Computed values

According to HSE06, H interstitial near Si<sub>3</sub>N<sub>4</sub> on both polar faces of GaN (2.5 Å into the amorphous Si3N4 from interface 2, the N face, (000-1), of GaN against Si3N4, bonded to 1 N at charge +1, bonded to 1 Si at charge -1, Fermi level at the VBM of GaN, against H2 molecules) (remark: one site in one model; its depth differs with its charge; not checked against measurements) has a formation energy (charge -1) of 3.06 eV.
According to rev-vdW-DF2, the Mo(C<sub>2</sub>H<sub>4</sub>)Br<sub>3</sub> adsorbate on Mo(110) (remark: this method missed its lab check; some starts fell apart, so it may be short-lived) has a formation energy (against Mo(s), HBr(g), CH4(g) and H2(g)) of -4.55 eV.
At the HSE06 (relaxed in HSE06) level, interstitial chlorine in amorphous indium zinc oxide (In:Zn = 1:1) (site-averaged, E<sub>F</sub> at the CBM, relative to ½Cl<sub>2</sub>) (remark: a learned potential made the glass; not checked against measurements) shows a formation energy (charge -1) of -0.38 eV.
According to r2SCAN+rVV10//rev-vdW-DF2, Al(CH<sub>3</sub>)Br on Al/Sc-terminated Al<sub>3</sub>Sc(111) (remark: the same calculation in rev-vdW-DF2 missed its lab check) has a formation energy (against Al(s), HBr(g), CH4(g) and H2(g)) of -1.81 eV.
According to rev-vdW-DF2, CCH2CH2CCCHCHC adsorbed on Ir(111) (remark: this method missed its lab check) has a formation energy (against CH4(g) and H2(g)) of 6.73 eV.
At the optB88-vdW//rev-vdW-DF2 level, CH* on CHC-precovered Rh(111), 4.0 CHC nm⁻² (surface cell area 1.01 nm²) (remark: the same calculation in rev-vdW-DF2 missed its lab check on clean surfaces; the surface itself rearranges) shows a formation energy (against CH4(g) and H2(g)) of 0.62 eV and a change in adsorption energy from the clean surface (positive if weaker) of -0.04 eV.
According to HISS, an O-vacancy defect near the SiO<sub>2</sub>/Si(001) interface, structure 2 (depth 5.2 Å in a-SiO<sub>2</sub> from interface 1, site with 2 Si bonds, Fermi level at the Si valence-band maximum, referenced to O<sub>2</sub> molecules) (remark: one site in one model; not checked against measurements) has a formation energy (charge +2) of 7.01 eV, a formation energy (charge +1) of 7.68 eV and a formation energy (charge 0) of 6.25 eV.
At the RPBE//rev-vdW-DF2 level, a cyclo[CH<sub>2</sub>CH<sub>2</sub>CHCHCH<sub>2</sub>CHCHCH] adsorbate on Al-terminated CuAl<sub>2</sub>(001) in the θ phase (remark: the same calculation in rev-vdW-DF2 missed its lab check) shows a formation energy (against CH4(g) and H2(g)) of 9.55 eV.
According to DD-PBE0, nitrogen substituting for oxygen in amorphous InGaZnO<sub>4</sub> (O site, d(O–Ga) = 1.85, 1.86 Å and d(O–Zn) = 2.11 Å in the pristine structure, E<sub>F</sub> = E<sub>CBM</sub>, chemical potentials from ½N<sub>2</sub> and ½O<sub>2</sub>) (remark: a learned potential made the glass; not checked against measurements, and a related check on crystals missed; one site in one model) has a formation energy (charge -1) of 3.30 eV.
According to HSE06, the SiO<sub>2</sub>/4H-SiC(1-100) interface with one nearby Si atom replaced by C (1.1 Å into the 4H-SiC from interface 1, at a site bonded to 3 C + 1 O, Fermi level at the VBM of 4H-SiC, against graphite and Si) (remark: one site in one model; not checked against measurements) has a formation energy (charge +1) of 4.90 eV, a formation energy (charge 0) of 4.72 eV, a formation energy (charge -1) of 8.39 eV and a formation energy (charge -2) of 11.73 eV.
At the HISS level, H interstitial near Si<sub>3</sub>N<sub>4</sub> on both polar faces of Al<sub>0.25</sub>Ga<sub>0.75</sub>N (5.8 Å into the Al0.25Ga0.75N from interface 2, the N face, (000-1), of Al0.25Ga0.75N against Si3N4, bonded to 1 N at charge +1, bonded to 3 Al at charge -1, Fermi level at the VBM of Al0.25Ga0.75N, against H2 molecules) (remark: one site in one model; not checked against measurements) shows a formation energy (charge +1) of -2.26 eV.
At the r2SCAN level, the nitrogen-on-oxygen substitutional defect in amorphous indium-gallium-zinc oxide (In:Ga:Zn molar ratio of 2:1:1) (O site originally coordinated by Zn (1.97 Å) and three In (2.16, 2.18, 2.26 Å), E<sub>F</sub> at the CBM, referenced to ½N<sub>2</sub> and ½O<sub>2</sub>) (remark: a learned potential made the glass; not checked against measurements, and a related check on crystals missed; a single hole may be bound too weakly; one site in one model) shows a formation energy (charge 0) of 4.88 eV.
At the RPBE//rev-vdW-DF2 level, CH3C(C)C(CH2)CH2 adsorbed on Al-terminated RuAl(100) (remark: the same calculation in rev-vdW-DF2 missed its lab check) shows a formation energy (against CH4(g) and H2(g)) of 8.04 eV.
At the HISS level, interstitial chlorine in amorphous indium zinc oxide (In:Zn = 5:1) (site with chloride when q = -1, Cl–In bond lengths 2.64 and 2.92 Å, n-type limit with E<sub>F</sub> at the CBM, vs. 1/2 Cl<sub>2</sub>) (remark: a learned potential made the glass; not checked against measurements; one site in one model) shows a formation energy (charge -1) of -0.30 eV.
At the rev-vdW-DF2 level, CNH adsorbed on Hf/N-terminated HfN(100) (remark: this method missed its lab check; the program warned about an electronic state) shows a formation energy (against CH4(g), NH3(g) and H2(g)) of 1.84 eV.
At the r2SCAN level, O interstitial in amorphous In-Ga-Zn-O (In:Ga:Zn = 3:2:1) (at a site where it rests at charge 0 as a peroxide ion, with O bonded to Ga at 1.93 Å, In at 2.28 Å, and O bonded to In at 2.25 Å, Fermi level at the conduction band minimum, against ½O2) (remark: a learned potential made the glass; not checked against measurements, and a related check on crystals missed; one site in one model; includes a lasting rearrangement of the glass) shows a formation energy (charge 0) of 0.51 eV.
At the HSE06 level, N on O's site in amorphous Ga-Zn oxide (Ga:Zn = 5:1) (at an O site originally bonded to Ga at 1.81 Å, Ga at 1.87 Å, Ga at 1.96 Å, Fermi level at the conduction band minimum, against ½N2 and ½O2) (remark: a learned potential made the glass; not checked against measurements, and a related check on crystals missed; one site in one model) shows a formation energy (charge +1) of 6.39 eV and a formation energy (charge -1) of 3.10 eV.
According to HISS, F interstitial in amorphous In-Ga-Zn-O (In:Ga:Zn = 4:2:3) (site where it relaxes to a fluoride ion in the -1 charge state, d(F–Zn) = 2.08, 2.19, 2.29 Å, E<sub>F</sub> = E<sub>C</sub>, μ_F = ½E(F<sub>2</sub>)) (remark: a learned potential made the glass; not checked against measurements; one site in one model) has a formation energy (charge -1) of -3.59 eV.
According to HSE06, O interstitial in amorphous In-Ga-Zn-O (In:Ga:Zn = 2:1:3) (at a site where it rests at charge 0 as a peroxide ion, with O bonded to Zn at 2.14 Å, In at 2.27 Å, In at 2.34 Å, and O bonded to Zn at 2.06 Å, Zn at 2.07 Å, Ga at 2.23 Å, Fermi level at the conduction band minimum, against ½O2) (remark: a learned potential made the glass; not checked against measurements, and a related check on crystals missed; a single hole may be bound too weakly; one site in one model) has a formation energy (charge -1) of 0.39 eV.
According to r2SCAN, the chlorine-on-oxygen substitutional defect in amorphous indium-gallium-zinc oxide (In:Ga:Zn molar ratio of 3:1:1) (former O site (originally Zn/Zn/In/Zn neighbors at 1.96/2.06/2.08/2.14 Å), E<sub>F</sub> at CB edge, vs. 1/2 Cl<sub>2</sub> and 1/2 O<sub>2</sub>) (remark: a learned potential made the glass; not checked against measurements; one site in one model; the ion has left its site, so it's more like an interstitial near a neutral vacancy; in a larger cell the conduction band may take its electrons) has a formation energy (charge -1) of 2.84 eV.
According to DD-PBE0, O<sub>2</sub> as a molecular interstitial in an amorphous oxide with cation composition In:Ga = 2:1 (next to a cavity, relaxed structure at charge 0: triplet-state O<sub>2</sub>, first O not metal-bound, second O bound to In at 2.62 Å, E<sub>F</sub> = E<sub>C</sub>, O<sub>2</sub> gas reference) (remark: a learned potential made the glass; not checked against measurements, and a related check on crystals missed; without dispersion; one site in one model) has a formation energy (charge 0) of 2.03 eV, a formation energy (charge -1) of 0.97 eV and a formation energy (charge -2) of -0.21 eV.
At the DD-PBE0 level, interstitial Cl in amorphous In-Ga oxide (In:Ga = 1:2) (at a site where it rests at charge -1 as a chloride ion, with Cl bonded to Ga at 2.27 Å, Ga at 2.61 Å, Fermi level at the conduction band minimum, against ½Cl2) (remark: a learned potential made the glass; not checked against measurements; one site in one model) shows a formation energy (charge -1) of -0.98 eV.
According to r2SCAN, the self-trapped-hole peroxide state (q = +2) in a-In-Ga-Zn-O with In:Ga:Zn = 1:4:1 (on atoms within a few Å of an O site at the top of the valence band, originally bonded to Ga at 1.86 Å, Zn at 2.01 Å, Zn at 2.03 Å, Zn at 2.19 Å, Fermi level at the conduction band minimum, against the perfect film) (remark: a learned potential made the glass; not checked against measurements, and a related check on crystals missed; one site in one model; the holes would rather be in the valence band) has a formation energy (charge +2) of 3.68 eV.
According to RPBE//rev-vdW-DF2, Ta(N(CH3)2)5(NH3) adsorbed on N-terminated ε-TaN(10-11) (remark: the same calculation in rev-vdW-DF2 missed its lab check; some starts fell apart, so it may be short-lived) has a formation energy (against Ta(s), CH4(g), NH3(g) and H2(g)) of 13.37 eV.